DFT results

crystal	space group	system	theory	remark	result
Si_Mo in free-standing monolayer 2H-MoS2	-	-	HSE06	such sites, shapes and spins missed their lab check	Si–S bond length to the nearest neighbor (q = +1) 2.33 Å; Bader charge of the Si atom in charge state +1 2.37 e; Si–S bond length to the nearest neighbor (q = 0) 2.20 Å; Bader charge of the Si atom in charge state 0 2.44 e; total magnetic moment (spin only) in charge state -1 1 μ_B; Si–S bond length to the nearest neighbor (q = -1) 2.21 Å
low-density a-InGaZnO4 model with ρ = 4.75 g·cm⁻³	-	In atom (with a share of the trapped electrons; neighbours O at 2.12, 2.18 and 2.18 Å; nearest metal Zn at 2.49 Å; 4.74 Å from the defect) at interstitial H (charge -1; as a hydroxyl; nearest metals Zn at 2.4 Å, In at 2.7 Å, In at 2.8 Å, Zn at 2.9 Å and In at 2.9 Å)	LAK ΔSCF on r²SCAN geometries	not checked against measurements; a learned potential made the glass; metals trap two of the electrons, and in HSE06 such forms are almost never as stable as charge +1; includes a lasting rearrangement of the glass; without the cell's charged background, about 0.2 eV higher per unit of positive charge	In 3d core-level binding energy shift relative to the In average in the defect-free film -0.37 eV
Cp/Al-terminated Al3Ti(110)	-	1.4 nm² surface supercell	rev-vdW-DF2	-	surface work function at 0.7 adsorbates/nm² 4.23 eV; layer-averaged Bader charge of the adsorbates at a surface density of 0.7 nm⁻² -0.75 e; surface work function at 1.4 adsorbates/nm² 4.21 eV; layer-averaged Bader charge of the adsorbates at a surface density of 1.4 nm⁻² -0.76 e; surface work function at 2.1 adsorbates/nm² 4.24 eV; layer-averaged Bader charge of the adsorbates at a surface density of 2.1 nm⁻² -0.76 e
SrNiGe (strontium nickel germanide)	Pnma	r²SCAN geometry, b < a < c setting	HSE06 + Boltzmann transport with a constant mean free path	the same calculation in r2SCAN missed its lab check; so anisotropic that a polycrystal's value can lie far from the mean	weak-field ordinary Hall coefficient at 295 K with the magnetic field along the a axis -5.64 ×10⁻¹⁰ m³/C; ordinary Hall effect (OHE) coefficient in a weak b-axis magnetic field at 295 K (negative for electrons) 10.1 ×10⁻¹⁰ m³/C; R_H (ordinary, B → 0, B ∥ c, T = 295 K, negative if electron-like) -3.99 ×10⁻¹⁰ m³/C; orientationally averaged weak-field ordinary Hall coefficient at 295 K 0.169 ×10⁻¹⁰ m³/C
gas-phase dissociative ionization e⁻ + EtOH → CH2CH2OH⁺ (rearranged) + H + 2 e⁻	-	parent molecule: ethanol	r²SCAN-D4//ωB97X-D3(BJ)	-	0 K thermochemical threshold energy 10.56 eV
gas-phase ion-pair formation e⁻ + ZnMe(NiPr2) → ZnMe⁻ + NiPr2⁺ (rearranged) + e⁻	-	-	PBE0-D3(BJ)//ωB97X-D3(BJ)	not checked against measurements	0 K thermochemical threshold energy 7.36 eV
amorphous In-Ga oxide (In:Ga = 3:1)	-	In atom (bonded to 6 O; 3.53 Å from the defect) at an O vacancy holding one H (charge -1; as H on metal; the missing O was bonded to 3 In and 1 Ga; nearest metals In at 2.0 Å, Ga at 2.1 Å, In at 2.5 Å, In at 3.3 Å and In at 3.6 Å)	LAK on r²SCAN geometries	such values missed their lab check, which had only other elements; a learned potential made the glass; it may ionize in a larger cell; metals trap two of the electrons, and in HSE06 such forms are almost never as stable as charge +1; includes a lasting rearrangement of the glass	C_Q(¹¹⁵In) 142 MHz
clean (-111) facet of m-ZrO2	-	etch step CH3F(g) → CH3 (on 1 O) + F (on 1 Zr) (CH3F breaking its C-F bond), surface unit cell of 1.33 nm²	r²SCAN+rVV10	-	zero-point energy contribution to the activation energy from the adsorbed state -0.04 eV; ZPE correction to E_TS (referenced to separated reactants) 0.01 eV; zero-point energy correction to the pre-reaction adsorption energy 0.05 eV; zero-point contribution to the reaction energy, referenced to the separated reactants and taken to the product 0.04 eV
clean Ru(0001) surface after uptake of 1.3 N atoms/nm²	-	surface unit cell of 0.76 nm²	r²SCAN+rVV10	from a provisional projection	mean N-Ru ICOHP (added N bonded to 3 Ru, in an hcp hollow) -5.20 eV; mean N-Ru bond order ICOBI (added N bonded to 3 Ru, in an hcp hollow) 0.77
thermal ALD of TiAl on Al-terminated γ-TiAl(110) from TiF4, then Al(N(CH3)2)3, then H2	-	doses: 10 Pa for 2 s then 100 Pa for 10 s then 100 Pa for 10 s, with 5 s purges	a mean-field microkinetic model on RPBE//rev-vdW-DF2 (worse than guessing on published processes)	this model missed its lab check; saturation is unsure, as dense layers rebuild the surface; etching, with solid TiC favoured; that may be false, as this functional puts deposition too far uphill; etching may be this functional's error	net Al atom uptake per ALD cycle at 300 °C -2.2 atoms/nm²; net Ti atom uptake per ALD cycle at 300 °C -2.2 atoms/nm²
gaseous Zr(NMe2)4	-	name: tetrakis(dimethylamido)zirconium (TDMAZ)	r²SCAN-D4//ωB97X-D3(BJ)	not checked against measurements; the ion is at best metastable	electron affinity E(optimized neutral) − E(optimized anion) -0.34 eV; vertical detachment energy (VDE) of the anion 0.26 eV
bare Si(100), with buckled dimers (p(2×2))	-	one impact of a neutral 15 eV Ar atom, incident along the normal, aimed at a point 0.1 Å from the highest Si atom, on a line that passes 0.10 Å from Si at the top and 1.82 Å from Si 1.4 Å below the top, slab at 0 K	r²SCAN molecular dynamics	one trajectory, not a mean	residual kinetic energy of the retained atoms when the run ends at 517 fs 4.29 eV; change in potential energy ΔU at the end of the trajectory, t = 517 fs 5.59 eV; E_diss (damping into the surrounding solid, end of the 517 fs run) 4.38 eV
Mo(110)-(2×1) with 0.5 ML of O in threefold hollow sites	-	O atom (bonded to C, and to 2 Mo of the surface) of intact adsorbed CoCp(CO)2, surface coverage 0.89 nm⁻²	r²SCAN+rVV10	-	interatomic distance between bonded O and C atoms 1.31 Å; minimum O–Mo bond distance to the substrate 2.15 Å; distance from O to the farthest surface Mo atom bonded to it 2.28 Å; vertical position with respect to the top non-H surface atom prior to adsorption 0.6 Å
pristine (001) facet of monoclinic-phase WO3	-	ordered monolayer of the carboxylic acid C19H38O2 (R-COOH → RCOO* + H*, R = octadecyl, H* on a surface anion), Γ = 1.84 molecules nm⁻², 1/cell	rev-vdW-DF2	protons moved, so the layer isn't quite the equation's product	number of gauche dihedrals in the tail chains 0 per cell; average number of bonds formed with the substrate 1 per molecule; adsorbate–substrate bond distance r(O–W) 2.18 Å
an isolated pair of neutral B and Mn atoms	-	lowest electronic state found, relative to the separate atoms	scalar-relativistic r²SCAN	not checked against measurements	interatomic potential energy U(r) at r = 0.1 Å 9058.5 eV; interatomic potential energy U(r) at r = 0.125 Å 6341.7 eV; interatomic potential energy U(r) at r = 0.15 Å 4652.9 eV; interatomic potential energy U(r) at r = 0.2 Å 2703.6 eV; interatomic potential energy U(r) at r = 0.25 Å 1674.2 eV; interatomic potential energy U(r) at r = 0.3 Å 1093.4 eV
gas-phase dissociation Mo(MeCp)(CO)(NO) → Mo(MeCp)(CO) + NO	-	-	ωB97M-V//ωB97X-D3(BJ)	not checked against measurements; far from the other functionals; a ground state's spin is unsure	0 K bond dissociation energy 3.02 eV
gallium(III) nitride	-	defect pair of an interstitial H atom and a Ca-on-Ga substitution, total magnetic moment 1 μB for q = +1 and 0 μB for q = 0	DD-r²SCAN	from an extrapolated curve; such barriers missed their lab check, and real ones can be far lower	classical hole capture barrier at charge 0 from the configuration coordinate diagram 0.03 eV; Marcus-theory energy barrier to hole capture, initial charge 0 0.03 eV
F segregated at the Σ9 (221)[1-10] symmetric tilt grain boundary in fcc Cu	-	Γ = 1/0.77 atoms/nm²	RPBE	only its sign in r2SCAN was checked against measurements	Δ(2γ_int) per solute atom in the Rice-Wang model, solute in the as-cleaved position (negative = embrittling) -1.52 eV
reaction NClBr⁺(g) → NBr(g) + Cl⁺(g)	-	-	ωB97M-V//ωB97X-D3(BJ)	not checked against measurements	dissociation energy (T = 0 K) 5.28 eV
gas-phase dissociative electron attachment e⁻ + SiEt(OMe) → Si(OMe) + C2H5⁻	-	-	B2GP-PLYP-D3(BJ)//ωB97X-D3(BJ)	not checked against measurements	0 K thermochemical threshold energy 3.21 eV
B3-type GaN with cation-site occupancies of 4.17% Zn and 2.08% Ta	-	stress-free, Ga45Zn2TaN48 SQS supercell, one configuration	r²SCAN+rVV10	-	effective number of nearest neighbors of Ga 4.0; mean Ga bond length 1.944 Å; effective number of nearest neighbors of Ta 4.0; mean Ta bond length 1.943 Å; effective number of nearest neighbors of Zn 4.0; mean Zn bond length 2.014 Å
CdTe	F-43m	intrinsic stacking fault on (111), under 3% compressive strain along the plane's normal, counting the work against that constant stress	r2SCAN	not checked against measurements	fault energy per unit area 13.8 mJ/m²
single Li adatom on a free-standing pristine 1H-TaS2 monolayer	-	-	RPBE on rev-vdW-DF2 geometries	not checked against measurements	trans-sheet penetration energy barrier measured from the as-landed position 4.41 eV
reaction SiFCl2Br⁺(g) → SiCl2Br(g) + F⁺(g)	-	-	ωB97M-V//ωB97X-D3(BJ)	not checked against measurements	dissociation energy (T = 0 K) 12.99 eV
Al substituting for Sc at the coincidence interface of Al3Sc(111) with two sheets of graphene	-	antisite coverage 1 atom per 0.87 nm², 3 surface cells matched to 16, twisted by 30°, graphene lattice strained 1.8% and 1.8%	RPBE+D4	not checked against measurements; an idealized interface, with no sites tried inside the graphene	ΔE_seg for the lowest-energy segregation site, bulk Al3Sc substitutional reference (negative = attractive) -0.70 eV
Mg-substituted m-phase HfO2 (P21/c) with a Mg cation fraction of 3.12% and a compensating O-vacancy fraction of 1.56%	-	lattice-matched to the polar phase's (111) plane under +3% biaxial strain, own minimum-energy orientation, cation disorder from a single Hf31MgO63 SQS	PBEsol	not checked against measurements	tr(ε^S)/3 (static, relative) 19.2; static permittivity normal to the film at fixed strain, with its long axis at about 55° to the film's normal, its twofold axis at about 55° to the film's normal and the normal within its obtuse angle 19.7; average high-frequency dielectric constant ε_∞ 5.00; minimum principal static dielectric constant (clamped, constant strain) 15.7; middle eigenvalue of the static dielectric tensor at fixed strain 20.3; largest principal static ε_r at constant strain 21.7
gas-phase ligand-exchange reaction TaF5 + SiH(CH3)3 → TaHF4 + SiF(CH3)3	-	-	ωB97X-D3(BJ)	-	r(Ta–H) for the bond formed in the first product 1.75 Å; Mayer bond order of the new Ta-H bond in the first product 0.98; Hirshfeld atomic charge of tantalum in product 1 0.94 e; new Si–F bond length in the second product 1.62 Å; Mayer bond order of the second product's new silicon–fluorine bond 1.07; Si Hirshfeld charge (product 2) 0.45 e
W (110), bare	-	HfI4 adsorbed on a full inhibitor layer of 3-hexyne (bound by hexyne → C6H9* + ½ H2; 3.4 per nm²), 1.48 nm² surface unit cell	r²SCAN+rVV10	-	nearest-neighbor distance from the molecule's I to inhibitor H 3.15 Å; precursor Hf height relative to the top of the undisturbed layer (highest heavy atom) 3.2 Å; net QTAIM (Bader) charge of the adsorbed species 0.03 e
BaPtAs	P213	r2SCAN structure	LAK + Boltzmann transport with a constant mean free path	the same calculation in r2SCAN missed its lab check; without dispersion, so weakly bound layers or chains may lie too far apart; the mean Hall coefficient's sign depends on the scattering that is assumed	initial slope dρ_H/dB of the ordinary Hall resistivity at 295 K (negative if electron-like) 29.9 ×10⁻¹⁰ m³/C
titanium disilicide	Cmcm	O bound to the Ti vacancy, O coordinated by 3 Si, vacancy formation energy included, O referenced to O2 gas and removed Ti to elemental Ti	RPBE on rescaled r²SCAN geometries	not checked against measurements	heat of solution without zero-point correction 1.35 eV; dissolution energy with r2SCAN zero-point correction 1.39 eV
heavily Al-doped Si3Ge (P-4m2) with 6.25% substitution on the Ge sublattice (7.5×10²⁰ cm⁻³)	-	ordered alloy, neutral dopants in a periodic supercell, undoped r2SCAN lattice parameters, without SOC	r2SCAN	the same calculation in HSE06 missed its lab check	calculated band gap change of the undoped host at the same hole concentration in a jellium background 0.016 eV; optical effective mass m*_opt of the dopant-free host with as many holes and a uniform neutralizing background 0.345 m₀; bare plasma frequency ω_p of the pristine host at equal hole density in a uniform neutralising background 1.74 eV
amorphous Al2O3 with 7.2 OH/nm²	-	reaction [C4H9O3P]H* + Ru(EtCp)2 → [C4H9O3P]Ru(EtCp)* + EtCpH (Ru(EtCp)2 = bis(ethylcyclopentadienyl)ruthenium) at a full inhibitor layer of butylphosphonic acid (bound by BuPO3H2 + OH* → PC4H10O3* + H2O; 5.4 per nm²), 1.11 nm² surface unit cell	optB88-vdW//r²SCAN+rVV10	not checked against measurements; an unconfirmed saddle; one patch of a glass that a learned potential made; the reference layer relaxed to a lower form; the slab has a lower form	ΔE‡ relative to the separated reactants 2.37 eV; E_a from the adsorbed state 3.36 eV